Calculations on ZrPt5As [P4/mmm] with DFT (r2SCAN) (remark: metallic, and in good metals electrons carry most of the heat) yield a κe (Wiedemann–Franz, 300 K) of 13 W m⁻¹ K⁻¹, a bulk-to-shear modulus ratio of 3.87, a longitudinal wave speed cL of 4.09 km/s, a vt of 1.80 km/s, an average sound velocity of 2.03 km/s, a TD of 236 K and a theoretical minimum κL of 0.66 W m⁻¹ K⁻¹.
Calculations on Ca2Cu3Zn4 [#69] with DFT (r2SCAN) yield an Im ε_inter at ħω = 0.5 eV of 124, an Im ε_inter at ħω = 0.75 eV of 62, an Im ε_inter at ħω = 1 eV of 37, an Im ε_inter at ħω = 1.25 eV of 28, an Im ε_inter at ħω = 1.5 eV of 20 and an Im ε_inter at ħω = 2 eV of 16.
With r²SCAN+U, we obtain for Ce7TcBr12 [#148] a total magnetic moment per atom of 0.00 μB/atom.
Calculations on C6H9N15O4 [P-1] with r²SCAN+rVV10 shifted to the HSE06 gap yield a calculated absorption onset relative to the band gap of 0.96 eV, an absorption threshold for vertical transitions at α = 10 μm⁻¹ of 3.35 eV, a direct-transition absorption coefficient α(589 nm) of 0.00 per μm and an ideal solar conversion efficiency of a 0.5 micron thick PV cell without phonon-assisted absorption of 4.8 %.
Calculations on ordered Hf0.25Ti0.75As [#156] with DFT (r2SCAN) yield a C_abs/V of a small sphere in water (400–700 nm) of 15 μm²/μm³ and a C_abs/V of a small sphere in water (700–1350 nm) of 5.7 μm²/μm³.
Calculations on Na4TbY3Te8 [#166] with r²SCAN+rVV10 yield an effective mass of holes in the a–b plane of 0.38 m_0 and a hole effective mass along the c axis of 2.4 m_0.
With DFT (r2SCAN), we obtain for BaAuIn2Sn [#44] a principal component of the electric field gradient at the barium site of 4.77 ×10²¹ V/m², an EFG asymmetry parameter η at the Ba site of 0.04, a Ba quadrupolar coupling constant CQ (absolute value) of 27.2 MHz, a highest pure quadrupole resonance frequency of barium of 13.6 MHz, a principal component of the electric field gradient at the tin site of -12.4 ×10²¹ V/m² and an EFG asymmetry parameter η at the Sn site of 0.72.
With r²SCAN shifted to the HSE06 gap, we obtain for AgInP2O7 [P21/c] a refractive index at 589 nm nearly normal to the bc plane of 1.69, an index of refraction along b at a wavelength of 589 nm of 1.70 and a refractive index at 589 nm at 3° to the c axis of 1.70.
With DFT (r2SCAN), we obtain for ZrTi2In4 [I4/mmm] a logarithmic derivative of the magnetic moment with respect to volume of 3.80 and a bulk modulus under hydrostatic loading of 92.3 GPa.
Calculations on RbSrBr2Cl [#63] with r²SCAN+rVV10 yield a bulk-to-shear modulus ratio of 2.19, a longitudinal wave speed cL of 3.11 km/s, a vt of 1.66 km/s, an average sound velocity of 1.85 km/s, a TD of 170 K and a theoretical minimum κL of 0.34 W m⁻¹ K⁻¹.
With DFT (r2SCAN), we obtain for Ca2Ir2ZnSn3 [Cm] an elastic constant C11 of 104 GPa, an elastic constant C12 of 45.3 GPa, an elastic constant C13 of 42.8 GPa, an elastic constant C22 of 152 GPa, an elastic constant C23 of 83.8 GPa and an elastic constant C33 of 109 GPa.
With DFT (r2SCAN), we obtain for Mn2Co4Zn3 [P-3m1] a Re(ε) at 633 nm of 0.92 and an ε2 at 633 nm of 15.